DFT-r2SCAN run on S6ScZr3 [C2/m, no. 12] finished: width of the energy window where the principal components of Re ε differ in sign = 0.38 eV, CIE 1976 a,b chroma = 13, L* value = 50, a* (redness/greenness) = 3, b* (yellowness/blueness) = -13, minimum plasma frequency over polarization directions = 3.02 eV
DFT-HSE06 run on AcGaAlH [P3m1] finished: computed smallest direct gap = 1.02 eV
DFT-r2SCAN run on Al2Mo2Si4Tc [C222, no. 21] finished: wavenumber of the softest optical phonon = 164 1/cm, maximum phonon frequency ω_max at the Gamma point (no NAC) = 449 1/cm, root-mean-square vibrational frequency = 297 1/cm
DFT-r2SCAN run on HNaO [Cmcm, no. 63] finished: ρ_calc = 2.32 g/cm^3, ΔE vs. competing phases = -140 meV per atom; vs measured: density = 2.03 g/cm³